Compound, System, Functional, Remark, Binding energy (positive if bound) relative to 2 separate atoms of interstitial H 8.5 Å into the Si (Fermi level at the VBM of Si) [eV]
"V_Si with 2 H atoms added, near the interface of Si3N4 on Si(001)", 1.2 Å into the Si from interface 1, r2SCAN, one site in one model; includes a wider rearrangement of the stack; its rebonding leaves an atom further out short of a bond; not checked against measurements, 3.66